| crystal | symmetry | functional | remark | areal double-layer capacitance Cdl from DFT-RPBE [μF/cm²] | DFT-RPBE potential of zero charge (pzc) [V] |
|---|---|---|---|---|---|
| Bi2AgTe4 | P-3m1, trigonal | RPBE | on (0001) | 10.2 | 0.08 |
| Cu2Te3 | C2/m, monoclinic | RPBE | on (001) | 13.6 | -0.04 |
| Pd3S2 | R32, rhombohedral | RPBE | on (10−14) | 13.2 | 0.42 |